First-principles data

α-cristobalite SiO2(101) surface with a single-silanol density of 4.9 nm⁻², reaction O-Ge(OEt)3* + Sb(SiMe3)3 → O-Ge(OEt)2(Sb(SiMe3)2)* + SiMe3(OEt) (ligand swap with a co-reactant; following O-H* + Ge(OEt)4 → O-Ge(OEt)3* + EtOH; the grafted Ge is bonded to one O of the surface), 1.63 nm² cell; ωB97M-V//r²SCAN+rVV10 (remark: not checked against measurements); activation barrier (from the adsorbed state) 1.39 eV; transition-state energy (relative to the separated reactants) 0.53 eV; reverse barrier (from the adsorbed products) 2.52 eV; overall barrier (largest rise from any state to a later one, desorption included) 1.39 eV
dimerized Ge(100)-(2×1), θ(H) = 1 ML, one H on every dimer atom, reaction Ge-H* + AlMe3 → Ge-Me* + AlHMe2 (ligand's swap with surface hydrogen), 1.28 nm² cell; rev-vdW-DF2//r²SCAN+rVV10 (remark: not checked against measurements); activation barrier (from the adsorbed state) 0.93 eV; transition-state energy (relative to the separated reactants) 0.41 eV; reverse barrier (from the adsorbed products) 0.80 eV; overall barrier (largest rise from any state to a later one, desorption included) 0.93 eV